DFT results

an adlayer of NO on Mo/N-terminated β-Mo2N(001), 1.08 nm² cell
functional: optB88-vdW//rev-vdW-DF2
remark: not checked against measurements
coverage-averaged adsorption energy at 0.9/nm², per adsorbate, negative when stable: -3.75 eV
coverage-averaged adsorption energy at 1.9/nm², per adsorbate, negative when stable: -3.73 eV
coverage-averaged adsorption energy at 2.8/nm², per adsorbate, negative when stable: -3.64 eV
coverage-averaged adsorption energy at 5.6/nm², per adsorbate, negative when stable: -3.25 eV
coverage-averaged adsorption energy at 10.2/nm², per adsorbate, negative when stable: -2.66 eV
coverage-averaged adsorption energy at 11.1/nm², per adsorbate, negative when stable: -2.61 eV

PF3(ads) on Ru(0001), 1.02 nm² cell
functional: r2SCAN+rVV10//rev-vdW-DF2
coverage-averaged adsorption energy at 6.9/nm², per adsorbate, negative when stable: -1.70 eV

adsorbed CH3 on the Si-terminated (112) surface of tetragonal WSi2, 1.24 nm² cell
functional: r2SCAN+rVV10//rev-vdW-DF2
remark: not checked against measurements; the surface itself rearranges; at best metastable in rev-vdW-DF2
coverage-averaged adsorption energy at 11.3/nm², per adsorbate, negative when stable: -1.70 eV

cycloocta-1,5-diene adlayer on Ir(211), 1.09 nm² cell, cod: 1,5-cyclooctadiene
functional: RPBE//rev-vdW-DF2
remark: not checked against measurements
coverage-averaged adsorption energy at 0.9/nm², per adsorbate, negative when stable: -1.50 eV
coverage-averaged adsorption energy at 1.8/nm², per adsorbate, negative when stable: -1.03 eV
coverage-averaged adsorption energy at 2.7/nm², per adsorbate, negative when stable: -0.61 eV

an adlayer of NH3 on Mo(321), 1.11 nm² cell
functional: rev-vdW-DF2
coverage-averaged adsorption energy at 0.9/nm², per adsorbate, negative when stable: -1.19 eV
coverage-averaged adsorption energy at 3.6/nm², per adsorbate, negative when stable: -1.01 eV
coverage-averaged adsorption energy at 5.4/nm², per adsorbate, negative when stable: -0.91 eV
coverage-averaged adsorption energy at 7.2/nm², per adsorbate, negative when stable: -0.77 eV

NO on CoSi2(110) with mixed Co/Si termination, 1.21 nm² cell
functional: r2SCAN+rVV10//rev-vdW-DF2
remark: not checked against measurements; a forced packing, past saturation; may be too high, as it was run without spin
coverage-averaged adsorption energy at 12.4/nm², per adsorbate, negative when stable: -1.69 eV

NO adlayer/HfSi(210) (Si-terminated, b < c < a), 1.07 nm² cell
functional: r2SCAN+rVV10//rev-vdW-DF2
remark: not checked against measurements; at best metastable in rev-vdW-DF2; lies above a mixture of thinner and denser layers in rev-vdW-DF2; may be too high, as it was run without spin
coverage-averaged adsorption energy at 6.5/nm², per adsorbate, negative when stable: -2.78 eV

an adlayer of NH3 on Al-terminated Al3Ti(110), 1.4 nm² cell
functional: r2SCAN+rVV10//rev-vdW-DF2
remark: not checked against measurements; at best metastable in rev-vdW-DF2
coverage-averaged adsorption energy at 5.7/nm², per adsorbate, negative when stable: -0.52 eV

AlCl(ads) on Cu(111), 0.9 nm² cell
functional: optB88-vdW//rev-vdW-DF2
remark: not checked against measurements; at best metastable in rev-vdW-DF2
coverage-averaged adsorption energy at 8.9/nm², per adsorbate, negative when stable: -2.25 eV

adsorbed CO on the Si-terminated (112) surface of tetragonal MoSi2, 1.24 nm² cell
functional: r2SCAN+rVV10//rev-vdW-DF2
remark: not checked against measurements
coverage-averaged adsorption energy at 0.8/nm², per adsorbate, negative when stable: -0.74 eV

an adlayer of NO on Si-terminated IrSi(011) (axes b < a < c), 1.57 nm² cell
functional: r2SCAN+rVV10//rev-vdW-DF2
remark: not checked against measurements; may be too high, as it was run without spin
coverage-averaged adsorption energy at 0.6/nm², per adsorbate, negative when stable: -1.68 eV
coverage-averaged adsorption energy at 2.5/nm², per adsorbate, negative when stable: -1.70 eV
coverage-averaged adsorption energy at 3.8/nm², per adsorbate, negative when stable: -1.71 eV

CO on TiN(100) with mixed N/Ti termination, 1.07 nm² cell
functional: rev-vdW-DF2
remark: not checked against measurements; the surface itself rearranges; a forced packing, past saturation
coverage-averaged adsorption energy at 14.9/nm², per adsorbate, negative when stable: -0.26 eV